DFT results

GGA-PBEsol gives chlorine substituting for oxygen (next to 1 Sc and 2 Ta) in scandium orthotantalate (space group I-4m2, #119) (1 out of 20) a substitution energy of 3.66 eV.
GGA-PBEsol gives WMoSeTe3 (space group Pm) (remark: doubtful) a hole mass (harmonic mean over directions) of 1.224 m_e.
HSE predicts that the (11-20) surface plane of wurtzite aluminium arsenide (space group P6_3mc, #186) (4.0-Å-thick slab) has a calculated smallest direct gap of 2.856 eV. In experiments on bulk AlAs (F-43m), the smallest direct gap is 3.1 eV (0 K, at zone centre).
GGA-PBE predicts that the (110) surface plane of Fe5Ni4Pt (space group Pmmm, #47) (6.3-Å-thick slab) has a surface energy of 1.99 J/m2.
TPSS gives a neutral Ru vacancy in RuRh (space group R-3m) (32-atom cell, Ru-rich) (remark: doubtful: it includes the strain energy of another functional's geometry) a defect formation energy of 2.54 eV.
GGA-PBEsol gives the (110) surface plane of Al5Ni4Pt (space group P4/mmm, #123) (6.1-Å-thick slab) a mean distance to the nearest neighbour of 2.458 Å, a distance between the film's outermost nuclei of 4.401 Å and a shortest distance between two atoms of 2.382 Å.
GGA-PBE gives the (100) surface plane of HfO4W (space group Pmn2_1, #31) (4.5-Å-thick slab) a mean distance to the nearest neighbour of 1.962 Å, a distance between the film's outermost nuclei of 3.056 Å and a shortest distance between two atoms of 1.879 Å.
PET-OMat-S+D3(BJ) (machine-learned potential) gives In3Se2S (space group Cm) an energy of formation of -0.53 eV/atom.
r²SCAN gives indium metal (space group I4/mmm, #139) a density of 7.252 g/cm³, a mean distance to the nearest neighbour of 3.313 Å and a shortest distance between two atoms of 3.313 Å. When it is measured, the density is 7.3 g/cm³ (distorted fcc).
GGA-PBEsol gives the (001) surface plane of ordered Ge0.5Si0.5O2 (space group P2_1, #4) (7.0-Å-thick slab) a surface energy of 1.58 J/m2.
GGA-PBE predicts that Al4InN6Y (space group Cm, #8) has a calculated band gap of 2.23 eV.
GGA-PBEsol gives AsClF5KRb2 (space group I4mm, #107) (remark: doubtful: the cell and its end members may not have kept one structure) an energy of mixing from Rb2KAsF6 and Rb2KAsCl6 in the Fm-3m structure of -24.72 meV/atom.